clean Pt(111), surface Pt atom (bonded to 9 Pt, and to Co of the adsorbate; level with the adsorbate-free surface's top heavy atom) beside the adsorbed product of the step CCTBA → CO* + C11H10Co2O5* (CCTBA dissociates at its Co-C bond), adsorbed at a surface density of 0.94 × 10¹⁴ per cm² | RPBE ΔSCF on r²SCAN+rVV10 geometries (remark: its lab check passed, but had no case like this; the program warned about the relaxation's electronic state; the product may have lower forms) | Pt 4f7/2 core-level binding energy relative to EF (calibrated against one experimental peak): 70.94 eV | Pt 4f7/2 chemical shift referenced to the substrate's own Pt 4f7/2 line: -0.12 eV